Cu16Ge8HgS32Zn7 (P-42m)
functional: r²SCANh
magnetization M: 0.00 μB/atom

TaTe8V3 (P-6m2)
functional: r²SCAN+rVV10
remark: the magnetic order is undecided
magnetization M: 0.15 μB/atom

PtTiZn2 (Cmcm)
functional: DFT-r2SCAN
magnetization M: 0.00 μB/atom

pentafluorophenylsilver (AgC6F5) (P-1)
functional: r²SCAN+rVV10
magnetization M: 0.00 μB/atom

F2OPb2 (P4_2/nmc)
functional: DFT-HSE06
magnetization M: 0.00 μB/atom

LaNiC2 (Amm2)
functional: DFT-r2SCAN
magnetization M: 0.00 μB/atom

orthorhombic-I zirconia (Pbca)
functional: DFT-r2SCAN
magnetization M: 0.00 μB/atom

Ba4O12Ti3Zr (R3m)
functional: DFT-HSE06
magnetization M: 0.00 μB/atom